Calculated properties

When K4Pb2P2BrCl (Immm) is calculated with WC (remark: doubtful: it includes the strain energy of another functional's geometry), the energy of mixing from K2PbPCl and K2PbPBr in the Cmmm structure is -2.193 meV/atom.